{"formula": "ScSi", "sg": "Cmcm, #63", "xc": "PBEsol + defect scattering theory", "remark": "not checked against measurements; this defect holds the excess only above a site fraction of about 3e-03 at 400 °C", "dilute-limit residual resistivity increase per at.% of excess Sc, off-stoichiometry accommodated by Sc antisites on the Si sublattice [μΩ-cm]": 76.7}
{"formula": "ScAl", "sg": "Pm-3m, #221", "xc": "RPBE + defect scattering theory", "remark": "not checked against measurements; may not be converged with the cell's size; it's magnetic in only some functionals", "dilute-limit residual resistivity increase per at.% of excess Sc, off-stoichiometry accommodated by Sc antisites on the Al sublattice [μΩ-cm]": 18.4}